{"formula": "amorphous SiO2 with 2.1 OSiMe3 and 2.1 OH per nm²", "case": "etch step (*O)3Si(OSi(CH3)3) + H2O(g) → (*O)3Si(OH) + Si(CH3)3(OH)(g) (H2O replacing OSi(CH3)3), at the Si that starts bonded to O at 1.59, O at 1.61, O at 1.65 and O at 1.65 Å, whose 1.59 Å bond breaks, 1.45 nm² cell", "xc": "r²SCAN+rVV10", "remark": "one patch of a glass that a learned potential made; one site of one small amorphous model; charges from the smooth valence density", "AIM atomic charge of the reacting Si at the TS geometry [e]": 3.24, "AIM atomic charge of the reacting H at the TS geometry [e]": 0.66}